Computed values

Calculations on Al$_3$AsN$_2$ [Cmc2$_1$] with MACE-MPA-0 (machine-learned potential) yield a shear modulus (Hill average) of 57.78 GPa, a Young's modulus (Hill average) of 153.1 GPa, a highest zone-centre vibration of the computed cell of 634.5 cm⁻¹, a Poisson's ratio (Hill average) of 0.325, a longitudinal speed of sound in a polycrystal of 7.753 km/s and a transverse speed of sound in a polycrystal of 3.951 km/s.
Calculations on Fe$_4$MnCo$_2$Pt [P4/mmm] with PET-OMat-S (machine-learned potential) yield a shear modulus (Hill average) of 71.51 GPa, a Young's modulus (Hill average) of 191.0 GPa, an elastic constant C11 of 234.9 GPa, an elastic constant C12 of 172.7 GPa, an elastic constant C13 of 168.5 GPa and an elastic constant C33 of 255.2 GPa.
Calculations on Lu2O3 [R-3c] with GGA-PBEsol yield a shear modulus (Hill average) of 72.73 GPa, a Young's modulus (Hill average) of 189.7 GPa, an elastic constant C11 of 289.6 GPa, an elastic constant C12 of 142.8 GPa, an elastic constant C13 of 105.2 GPa and an elastic constant C33 of 205.1 GPa. Experimentally, Lu2O3 (Ia-3) has a Young's modulus of 178 GPa (ceramic). Experimentally, Lu2O3 (Mn2O3 type, Ia-3) has a shear modulus of 69.31 GPa (polycrystal, 293 K, 96% dense, resonance).
Calculations on FeCoNi2 [Pmmm] with EAM (force field) yield a shear modulus (Hill average) of 64.45 GPa, a Young's modulus (Hill average) of 170.8 GPa, a Poisson's ratio (Hill average) of 0.325, a longitudinal speed of sound in a polycrystal of 5.353 km/s, a transverse speed of sound in a polycrystal of 2.726 km/s and an elastic Debye temperature of 407.6 K.
Calculations on BiSbSe$_2$Te [R3m] with PET-OMAD-S+D3(BJ) (machine-learned potential) yield a shear modulus (Hill average) of 23.41 GPa, a Young's modulus (Hill average) of 60.36 GPa, an elastic constant C11 of 81.50 GPa, an elastic constant C12 of 27.05 GPa, an elastic constant C13 of 37.48 GPa and an elastic constant C33 of 63.47 GPa.
Calculations on La$_3$YO$_6$ [Pm] with SevenNet-l3i5+D3(BJ) (machine-learned potential) yield a shear modulus (Hill average) of 26.32 GPa, a Young's modulus (Hill average) of 73.39 GPa, a Poisson's ratio (Hill average) of 0.394, a longitudinal speed of sound in a polycrystal of 4.847 km/s, a transverse speed of sound in a polycrystal of 2.027 km/s and an elastic Debye temperature of 273.2 K.
Calculations on Ni$_5$Pd$_3$Si$_2$Ge$_6$ [Pm] with PET-OMat-S (machine-learned potential) yield a shear modulus (Hill average) of 46.37 GPa, a Young's modulus (Hill average) of 124.6 GPa, a highest zone-centre vibration of the computed cell of 319.4 cm⁻¹, an energy of mixing from Pd4SiGe3 and Ni4SiGe3 in the P21/m structure of 26.16 meV/atom, a Poisson's ratio (Hill average) of 0.343 and a longitudinal speed of sound in a polycrystal of 4.944 km/s.
Calculations on TiSiO$_4$ [P2/c] with GGA-PBEsol yield a shear modulus (Hill average) of 96.62 GPa, a Young's modulus (Hill average) of 250.6 GPa and a Poisson's ratio (Hill average) of 0.297.
With PET-MAD-S 1.6+D3(BJ) (machine-learned potential), we obtain for RbSb$_2$S$_4$ [P$\bar{1}$] (remark: doubtful: it relaxed to a cell whose proportions differ from the given one's by over 8%) a shear modulus (Hill average) of 10.99 GPa, a Young's modulus (Hill average) of 27.55 GPa, a highest zone-centre vibration of the computed cell of 457.3 cm⁻¹, a Poisson's ratio (Hill average) of 0.253, a longitudinal speed of sound in a polycrystal of 2.863 km/s and a transverse speed of sound in a polycrystal of 1.647 km/s.
With MACE-MPA-0 (machine-learned potential), we obtain for SnSiO$_4$ [C222$_1$] a shear modulus (Hill average) of 19.84 GPa and a Young's modulus (Hill average) of 44.29 GPa.
With GGA-PBEsol, we obtain for InGaSb$_2$ [I$\bar{4}$2d] (remark: doubtful) a shear modulus (Hill average) of 20.95 GPa, a Young's modulus (Hill average) of 54.75 GPa, an elastic constant C11 of 68.06 GPa, an elastic constant C12 of 36.78 GPa, an elastic constant C13 of 36.96 GPa and an elastic constant C33 of 66.42 GPa.
With GGA-PBEsol, we obtain for Li$_2$Ga$_2$SeS$_3$ [Cm] (remark: doubtful) a shear modulus (Hill average) of 16.67 GPa, a Young's modulus (Hill average) of 44.25 GPa, a Poisson's ratio (Hill average) of 0.328, a longitudinal speed of sound in a polycrystal of 4.434 km/s, a transverse speed of sound in a polycrystal of 2.245 km/s and an elastic Debye temperature of 273.2 K.